1. ordered Sn$_{0.5}$Ge$_{0.5}$Te (Cm), In$_{\mathrm{Sn}}$ center (site 3 of 4), 1 in 12: r²SCAN substitution energy -0.03 eV
2. ordered CsRbTe$_{0.75}$Se$_{0.25}$ (I4mm): r²SCAN electron effective mass 0.33 m_e
3. RuGaO$_{4}$, film with its surfaces parallel to the (001) planes, about 8 Å thick ({101} on the underlying tetragonal axes), with Se for the outermost O: r²SCAN density of states within about 0.2 eV of the Fermi level 0.406 states/eV per atom
4. Zn$_{6}$Se$_{5}$Te (Cm), Te$_{\mathrm{Se}}^{×}$ center (site 4 of 5), 36-atom cell, from the pure elements: r²SCAN formation energy 0.63 eV
5. Ba$_{2}$Nb$_{2}$O$_{7}$ (Cmc2$_{1}$), Zr$_{\mathrm{Nb}}$ center (6-fold site), 1 in 8: r²SCAN net spin moment of the cell 1 μB, largest spin moment on one atom 0.510 μB
6. SrMgCu$_{2}$P$_{2}$ (C2/m): r²SCAN volume 17.7 Å³/atom
7. Ti$_{2}$NbRu$_{6}$Al$_{3}$ (C2/m), V$_{\mathrm{Ru}}^{×}$ center (next to 4 Al, 2 Nb and 2 Ti), 24-atom cell, from the pure elements: r²SCAN+rVV10 (remark: doubtful: it includes the strain energy of another functional's geometry) formation energy 2.69 eV
8. YNiZnSi2 (I-4m2): HSE (remark: doubtful: it includes the strain energy of another functional's geometry) formation energy -0.70 eV/atom